When Te incorporated on the Se sublattice (Te_Se) in PbSe2 in Pa-3, cubic (on 1 of 16 sublattice sites) is calculated with SCAN+rVV10 (remark: doubtful: it includes the strain energy of another functional's geometry), the substitution energy E_sub is 0.24 eV.
We ran PET-OMat-S (machine-learned potential) on Y incorporated on the Nd sublattice (Y_Nd) in C15 NdPt2 (on 1 of 8 sublattice sites) and found that its substitution energy E_sub is -0.15 eV.
When Os substituting for Rh in BaRhSbO6 in P312 (1 in 6) is calculated with PBEsol, the substitution energy E_sub is -2.07 eV.
When Cd substituting for Sn in Ag6SnSb in P4/mmm (1 in 4) is calculated with PBEsol (remark: doubtful), the substitution energy E_sub is 0.03 eV.
We ran rev-vdW-DF2 on Si incorporated on the As sublattice (Si_As) (site 2 of 4) in InGa2Al3As6 in R3, rhombohedral (on 1 of 24 sublattice sites) (remark: doubtful: it includes the strain energy of another functional's geometry) and found that its substitution energy E_sub is 1.74 eV.
We ran LDA on Mo incorporated on the Fe sublattice (Mo_Fe) in FeCo2AlC in P2/m, monoclinic (on 1 of 6 sublattice sites) (remark: doubtful: it includes the strain energy of another functional's geometry) and found that its substitution energy E_sub is 1.08 eV.
When Se substituting for Te (8-fold site) in Ni6SbTe2 in I4mm (1 in 8) is calculated with HSE06 (remark: doubtful: it includes the strain energy of another functional's geometry), the substitution energy E_sub is 0.14 eV.
We ran r2SCAN+rVV10 on Bi incorporated on the S sublattice (Bi_S) (site 1 of 2) in SnHgS2 in P3m1, trigonal (on 1 of 18 sublattice sites) (remark: doubtful) and found that its substitution energy E_sub is 2.18 eV.
We ran AM05 on Pt incorporated on the Ni sublattice (Pt_Ni) (site 2 of 3) in Ba6Ni5O15 in R32, rhombohedral (on 1 of 5 sublattice sites) (remark: doubtful: it includes the strain energy of another functional's geometry) and found that its substitution energy E_sub is 0.36 eV.
We ran SCAN+rVV10 on Nb incorporated on the S sublattice (Nb_S) (site 1 of 2) in Bi2S3O12 in C2/c, monoclinic (on 1 of 6 sublattice sites) (remark: doubtful: it includes the strain energy of another functional's geometry) and found that its substitution energy E_sub is -1.20 eV.
We ran MS-PBEl on W incorporated on the Zr sublattice (W_Zr) in Zr2InN MAX phase (on 1 of 16 sublattice sites) (remark: doubtful: it includes the strain energy of another functional's geometry) and found that its substitution energy E_sub is 3.13 eV.
When Li incorporated on the Nb sublattice (Li_Nb) in Mg3Nb6O11 in P-3m1, trigonal (on 1 of 12 sublattice sites) is calculated with r2SCAN+D3(BJ)-ATM, the substitution energy E_sub is 1.27 eV.
When Hg incorporated on the Zn sublattice (Hg_Zn) in chalcopyrite ZnSiAs2 in I-42d, tetragonal (on 1 of 16 sublattice sites) is calculated with PBEsol, the substitution energy E_sub is 0.78 eV.
When Cd incorporated on the In sublattice (Cd_In) in Y3Co3In in Cmcm, orthorhombic (on 1 of 6 sublattice sites) is calculated with r²SCAN, the substitution energy E_sub is 0.63 eV.
We ran r2SCAN+rVV10 on Pb incorporated on the Li sublattice (Pb_Li) (site 2 of 5) in Li4WO5 in P-1, triclinic (on 1 of 16 sublattice sites) and found that its substitution energy E_sub is 5.91 eV.
We ran r2SCAN+SOC on Cu incorporated on the Pt sublattice (Cu_Pt) in Mg4Pt2PdAu in R-3m, rhombohedral (on 1 of 8 sublattice sites) (remark: doubtful: it includes the strain energy of another functional's geometry) and found that its substitution energy E_sub is 1.59 eV.